Q: What does PBE give for the (11-20) trigonal ZnSiN₂ surface in P3m1 (9.2 Å slab)?
A: The IP is 5.13 eV.

Task: estimate the HSE06@PBE result for the (010) monoclinic SiO₂ surface in Cc (13.1 Å slab).
Answer: IP 7.86 eV
Measurements on SiO2 (amorphous) find an ionisation energy of 9.4 eV.

Task: estimate the HSE06 result for the (10-10) trigonal B₆N₃As₂P surface in P31m (13.4 Å slab).
Answer: IP 4.54 eV

Q: What does HSE06@PBE give for a (10-10) film of CdTe (about 12 Å thick, with Se for the outermost Te)?
A: The IP is 5.93 eV.

Task: estimate the r²SCAN result for the (010) monoclinic In₃PAsSb surface in Cm (8.9 Å slab).
Answer: IP 5.11 eV

Q: What does PBE give for the (11-20) trigonal GaTlPAs surface in P3m1 (8.2 Å slab)?
A: The IP is 5.05 eV.

Task: estimate the PBEsol result for the (010) monoclinic ordered In₀.₇₅Ga₀.₂₅As surface in Cm (6.3 Å slab).
Answer: IP 4.94 eV

Q: What does PBEsol give for the (0001) alpha-Ga₂O₃ surface in R-3c (6.7 Å slab)?
A: The IP is 7.21 eV.